crystal; symmetry; method; result
tetragonal Cu3Mn; I4/mmm, #139; r2SCAN; "nearest-neighbour spacing d(Cu–Cu) 2.59 Å; d_NN(Mn–Cu) 2.59 Å"
orthorhombic ordered Cs0.75Na0.25Ge; Cmcm, #63; r2SCAN; "nearest-neighbour spacing d(Ge–Ge) 2.53 Å; d_NN(Na–Ge) 2.99 Å; d_NN(Cs–Ge) 3.65 Å; nearest-neighbour spacing d(Cs–Cs) 3.82 Å"
V5WRh2; Amm2; r2SCAN; "nearest-neighbour spacing d(V–V) 2.56 Å; d_NN(V–W) 2.57 Å; d_NN(V–Rh) 2.58 Å"
triclinic C18H10Ca2CuO14; P-1, #2; r²SCAN+rVV10; "d_NN(H–O) 0.97 Å; d_NN(H–C) 1.08 Å; d_NN(C–O) 1.24 Å; nearest-neighbour spacing d(C–C) 1.39 Å; d_NN(Cu–O) 1.95 Å; d_NN(Ca–O) 2.27 Å"
monoclinic C4H8Br2CuN2O4; C2/c, #15; r²SCAN+rVV10; "d_NN(H–O) 0.98 Å; d_NN(H–C) 1.08 Å; d_NN(N–O) 1.30 Å; d_NN(Cu–O) 1.97 Å; d_NN(Cu–Br) 2.38 Å"
monoclinic InIBr2; C2/m, #12; r²SCAN+rVV10; "d_NN(In–Br) 2.70 Å; d_NN(In–I) 2.89 Å"
monoclinic Re6Cs4S13; C2/c, #15; r²SCAN+rVV10; "nearest-neighbour spacing d(S–S) 2.10 Å; d_NN(Re–S) 2.38 Å; d_NN(Cs–S) 3.27 Å"
LuYS3; Cmcm; r2SCAN; "d_NN(Lu–S) 2.62 Å; d_NN(Y–S) 2.70 Å"
ZrNiPd; C2/m; r2SCAN; "d_NN(Zr–Ni) 2.58 Å; d_NN(Zr–Pd) 2.73 Å"
tetragonal Ag2LaSr2; P4/mbm, #127; r2SCAN; "nearest-neighbour spacing d(Ag–Ag) 2.90 Å; d_NN(La–Ag) 3.29 Å; d_NN(Sr–Ag) 3.43 Å"
monoclinic TaYSr2O6; C2/m, #12; r2SCAN; "d_NN(Ta–O) 1.99 Å; d_NN(Y–O) 2.23 Å; d_NN(Sr–O) 2.50 Å"
monoclinic Fe2NbTaSb2; Pm, #6; r2SCAN; "d_NN(Fe–Sb) 2.56 Å; d_NN(Nb–Fe) 2.56 Å; d_NN(Ta–Fe) 2.56 Å"